Calculated properties

1. diamond cubic Si (space group Fd-3m), Al on Si's site next to interstitial Ni, charge 0, spin 1/2, about Cs symmetry, nucleus: Si with 4 Si at 2.34 to 2.45 Å and 1 Ni at 2.38 Å, 2.38 Å from the atom with the most spin, mean of 2 alike: PBEsol on HSE06 geometries (remark: the isotropic part lacks core polarization) ²⁹Si Fermi contact term 5.11 MHz, ²⁹Si dipolar hyperfine coupling T (A∥ = a<sub>iso</sub> + 2T) 0.93 MHz
2. 4H-SiC (space group P63mc), N on C's site next to a vacancy of Si, 4H polytype, charge -2, spin 1/2, on the hexagonal site of C and the quasi-cubic site of Si, about C1 symmetry, nucleus: Si with 4 C at 1.84 to 1.90 Å, 1.84 Å from the atom with the most spin: PBEsol on HSE06 geometries (remark: the isotropic part lacks core polarization) ²⁹Si Fermi contact term 20.6 MHz, ²⁹Si dipolar hyperfine coupling T (A∥ = a<sub>iso</sub> + 2T) 0.77 MHz